{"formula": "Mg3OSc6", "sg": "R-3m", "case": "(10-11) surface plane, a half-occupied layer of O termination above ScMg2", "xc": "DFT (r2SCAN)", "Δz of surface O (positive away from the slab center) [Å]": -0.60}
{"formula": "MgCdZn2Se4", "sg": "I-42m", "case": "Li on Cd's site", "xc": "r²SCAN+rVV10 with HSE06 band edges", "remark": "further charges may be stable", "spectral width of the emission at room temperature (e⁻ capture, initial q = 0) [eV]": 0.38}
{"formula": "Ba2BiCu2S5", "sg": "C2/m", "case": "(001) surface plane, a half-occupied layer of Bi termination above S", "xc": "DFT (r2SCAN)", "scalar surface stress ½ Tr f (positive if tensile) [N/m]": -0.5}
{"formula": "Ag2GeHgS2Te2", "sg": "C2", "case": "nitrogen dopant on a tellurium site, at the allowed chemical potentials that minimize its formation energy", "xc": "r²SCAN+rVV10 with HSE06 band edges", "defect formation energy with E_F halfway between the VBM and CBM [eV]": 3.19}